DFT results

crystal; case; method; remark; energy of the transition state relative to the gas-phase reactant [eV]; energy of the transition state less that on the clean surface, both relative to the gas [eV]
elementary step MoO₂Br₂* → MoO₂Br* + Br* on NH-covered Mo(110) with 7.1 preadsorbed NH per nm²; lateral cell area: 1.12 nm²; rev-vdW-DF2; "this method missed its lab check on clean surfaces' barriers; the layer has a lower arrangement that the search missed; the layer rearranges into a higher form than its reference, and a lower one may exist; the search may have missed a lower arrangement of the layer"; -4.24; 0.94